DFT results

BaSrScTiO6 (F-43m) was studied in DFT (LDA) (remark: doubtful: it includes the strain energy of another functional's geometry), where its alloy formation enthalpy from the Fm-3m parent compounds Ba2ScTiO6 and Sr2ScTiO6 equals 5.165 meV/atom.